Calculated properties

Formula & Space group & Functional & Remark & Result \\
\hline
SmAgO2 & R-3m & PBEsol & - & V/N 14.1 Å³ per atom \\
RhScBaO6 & P312 & BLYP & doubtful: it includes the strain energy of another functional's geometry & heat of formation -1.90 eV atom⁻¹ \\